{"formula": "ordered K0.4Na0.6Cl", "sg": "I4/mmm", "case": "(100) facet, slab thickness = 4.2 Å", "xc": "PBEsol", "CBM depth below vacuum [eV]": 1.65}
{"formula": "ordered Cd0.5Zn0.5Te", "sg": "P3m1", "case": "(11-20) facet, slab thickness = 8.8 Å", "xc": "PBE0@PBE", "CBM depth below vacuum [eV]": 3.04}
{"formula": "Sn2Ge2SSe3", "sg": "Pm", "case": "sheet, 1 layer", "xc": "rev-vdW-DF2", "remark": "doubtful", "CBM depth below vacuum [eV]": 4.10}
{"formula": "ordered InSe0.5S0.5", "sg": "P-3m1", "case": "2D slab, thickness of 3 layers", "xc": "HSE06", "remark": "doubtful", "CBM depth below vacuum [eV]": 4.58}
{"formula": "Bi2BrI5", "case": "sheet", "xc": "PBE+D3(BJ)", "remark": "doubtful", "CBM depth below vacuum [eV]": 3.93}
{"formula": "Sn2Ge3SeTe4", "sg": "Cm", "case": "(010) facet, slab thickness = 6.3 Å", "xc": "HSE06", "remark": "doubtful: the k-mesh, or the interpolation on it, may be too coarse", "CBM depth below vacuum [eV]": 4.10}
{"formula": "GaAlSb2", "sg": "R3m", "case": "(11-20) surface, 8.7 Å film", "xc": "HSE06@PBE", "CBM depth below vacuum [eV]": 3.79}
{"formula": "Si-III", "case": "(001) facet, H-terminated 6.7 Å slab", "xc": "rev-vdW-DF2", "CBM depth below vacuum [eV]": 3.56}
{"formula": "In2GaAl3P3As3", "sg": "Cm", "case": "(010) facet, slab thickness = 18.2 Å", "xc": "PBEsol", "CBM depth below vacuum [eV]": 4.24}
{"formula": "GaAlNP", "sg": "P3m1", "case": "(11-20) surface, 5.2 Å film", "xc": "PBE", "CBM depth below vacuum [eV]": 4.05}
{"formula": "BaSrHf2O6", "sg": "I-42m", "case": "(100) facet, slab thickness = 5.8 Å", "xc": "PBEsol", "CBM depth below vacuum [eV]": 1.38}
{"formula": "AgReO4", "sg": "I41/a", "case": "(001) surface, 8.7 Å film", "xc": "r2SCAN", "CBM depth below vacuum [eV]": 5.16}
{"formula": "HgTe", "sg": "F-43m", "case": "(110) surface, 13.8 Å film", "xc": "PBE", "CBM depth below vacuum [eV]": 4.44, "experiment": "HgTe (F-43m): electron affinity 5.5 eV"}
{"formula": "ScN", "case": "(001) film, about 9 Å thick, with In for the outermost Sc", "xc": "LDA", "CBM depth below vacuum [eV]": 4.05}
{"formula": "chalcopyrite CdGeAs2", "sg": "I-42d", "case": "(110) facet, slab thickness = 8.4 Å", "xc": "PBE", "CBM depth below vacuum [eV]": 4.27}
{"formula": "zinc-blende AlAs", "sg": "F-43m", "case": "(110) facet, slab thickness = 4.0 Å", "xc": "HSE06", "CBM depth below vacuum [eV]": 3.51, "experiment": "AlAs (F-43m): electron affinity 3.5 eV (300 K)"}
{"formula": "rutile SnO2", "sg": "P42/mnm", "case": "(001) surface, 4.8 Å film", "xc": "vdW-DF-cx", "CBM depth below vacuum [eV]": 5.96, "experiment": "SnO2 (P42/mnm): electron affinity 4.8 eV"}
{"formula": "γ-GaSe", "sg": "R3m", "case": "2D slab, thickness of 4 layers", "xc": "rev-vdW-DF2", "remark": "doubtful", "CBM depth below vacuum [eV]": 4.38, "experiment": "GaSe (phase not stated): electron affinity 3.35 eV"}
{"formula": "ordered Cd0.5Hg0.5Se", "sg": "P3m1", "case": "(11-20) facet, slab thickness = 6.5 Å", "xc": "PBEsol", "CBM depth below vacuum [eV]": 4.31}
{"formula": "TaNbO5", "sg": "P21/m", "case": "(010) facet, slab thickness = 5.7 Å", "xc": "PBEsol", "CBM depth below vacuum [eV]": 3.92}
{"formula": "In6AsP2Sb3", "sg": "P31m", "case": "(10-10) surface, 13.4 Å film", "xc": "WC", "CBM depth below vacuum [eV]": 4.14}
{"formula": "ZnSnN2", "sg": "R3m", "case": "(11-20) surface, 5.1 Å film", "xc": "PBE", "CBM depth below vacuum [eV]": 4.99}
{"formula": "In3P2As", "sg": "P3m1", "case": "(11-20) facet, slab thickness = 6.3 Å", "xc": "PBE", "CBM depth below vacuum [eV]": 4.58}
{"formula": "Mg2Zn2S3Se", "sg": "P3m1", "case": "(11-20) surface, 9.9 Å film", "xc": "r2SCANh", "CBM depth below vacuum [eV]": 2.83}